Simulation summary

Q: What does PET-OMat-S (machine-learned potential) give for AlNi4La2Si3 in P-4m2?
A: The stiffness matrix element C44 is 69.72 GPa, the Poisson's ratio from the Hill-averaged bulk and shear moduli is 0.317, the polycrystalline longitudinal elastic wave velocity vl is 5.389 km/s, the isotropic aggregate VS is 2.789 km/s and the θD^el is 365.3 K.